Computed values

* monoclinic NiAs2 (C2/c, monoclinic): DFT-HSE06 computed bandgap 1.21 eV [experiment: NiAs2 (β, rammelsbergite, marcasite type, Pnnm): band gap 0.05 eV (ceramic, approximate thermal gap from 400-500 K data, sintered sample, resistivity versus temperature)]
* Sc2SeS (R3m), (01-15) surface: DFT-r2SCAN surface energy 0.82 J/m^2